Calculated properties

compound, symmetry, case, observed, functional, remark, result
BrCl₂Na, "R-3m, No. 166", -, -, LDA (VWN), -, electron effective mass 0.77 m_0
GeN₄SiZn₂, "I-4, No. 82", -, -, PET-MAD-S 1.6 (machine-learned potential), -, atomic volume 10.8 A^3/atom
BY₂, "R-3m, No. 166", -, -, rev-vdW-DF2, -, minimum optical phonon frequency ω_min at the Γ point (imaginary modes negative) 105.0 1/cm
Al₂Pd₃, "I4/mmm, No. 139", -, -, optB88-vdW, -, mean density of states in a window of roughly ±0.2 eV centred on EF 0.317 states/eV per atom
Mg2AgZn2Hg, C2/m, +2.25% biaxial strain in the (001) plane, -, DFT-PBEsol, -, mean density of states in a window of roughly ±0.2 eV centred on EF 0.279 states/eV per atom; mean in-plane stress (negative in compression) 3.107 GPa
AsCuPd, "F-43m, No. 216", -, -, PET-OMat-S (machine-learned potential), -, aggregate compressional wave velocity VP 3.945 km/s; transverse wave speed cT in a polycrystalline solid 1.459 km/s; Debye temperature derived from elastic moduli 193.4 K
HgGaSTe, P-3m1, -, -, rVV10, -, minimum optical phonon frequency ω_min at the Γ point (imaginary modes negative) 11.54 1/cm
zinc orthostannate, "Cmmm, No. 65", -, -, PBE0, -, computed electronic band gap 3.18 eV
ordered Sn₀.₂Si₀.₈, "C2/m, No. 12", -, -, GW (G0W0@r²SCAN), -, computed Eg^dir 1.001 eV
NbNi₂, "Fd-3m, No. 227", -, -, SG4, without LO-TO splitting, ω_max(Γ) 399 1/cm
CsAg2RhF6, R-3, +0.8% uniaxial strain along [11-20], -, DFT-PBEsol, -, minimum optical phonon frequency ω_min at the Γ point (imaginary modes negative) 40.91 1/cm; average ε∞ 3.296; direction-averaged n(0) 1.815
As₂CsK₂Rb₃, "P3m1, No. 156", -, -, DFT-HSE06, -, computed Eg^dir 0.663 eV
PbS₂Sn, "Amm2, No. 38", -, -, vdW-DF-C09, -, heat of formation -0.71 eV/atom
Pd₅PtSc₄Zr₂, "C2/m, No. 12", -, -, DFT-r2SCAN, -, mean density of states in a window of roughly ±0.4 eV centred on EF 0.531 states/eV per atom; ω_max(Γ) of the simulation cell 226.7 1/cm
sphalerite zinc telluride, -, uniaxial strain ε = +0.8% along [111], unstrained ZnTe (F-43m): static permittivity 9.7, DFT-PBEsol, doubtful, total (electronic + ionic) dielectric constant 11.6
AlB₂N₃, "P3m1, No. 156", at 2.5 gigapascals, -, v2-sregTM, -, computed Eg^dir 4.378 eV